Computed values

MnPt7Sb2 [I4/mmm] / r²SCAN / average Bader charge of Mn: 1.14 e / average Bader charge of Pt: -0.44 e / average Bader charge of Sb: 0.98 e
Li2NiO4Zr [I-4m2, No. 119] / r2SCAN+U / average electron effective mass: 0.69 m0
KPd2Sb2 [C2/m, No. 12] / r2SCAN+rVV10 / average Bader charge of K: 0.76 e / average Bader charge of Pd: -0.49 e / average Bader charge of Sb: 0.11 e
CaCl6CrNa [P-31c, No. 163] / HSE / calculated band gap E_g: 4.1 eV